Simulation summary

r²SCAN predicts that wz-AlN with a cation-site B concentration of 16.7% ((0001) film at +1% biaxial strain, one quasi-random Al40B8N48 cell, single domain) (remark: not checked against measurements) has a piezoelectric coefficient e33 of 1.46 C/m2, a piezoelectric coefficient e31 of -0.37 C/m2, a piezoelectric coefficient e15 of 0.05 C/m2 and a piezoelectric modulus e31,f of a laterally clamped film of -0.81 C/m2.
HSE gives wurtzite Al0.75Sc0.25N with Ca on 2.08% of the cation sites and Hf on 2.08% of the cation sites (stress-free, one quasi-random Al34Sc12HfCaN48 cell, single domain) (remark: not checked against measurements) a piezoelectric coefficient e33 of 2.25 C/m2, a piezoelectric coefficient e31 of -0.69 C/m2, a piezoelectric coefficient e15 of -0.29 C/m2 and a piezoelectric modulus e31,f of a laterally clamped film of -1.90 C/m2.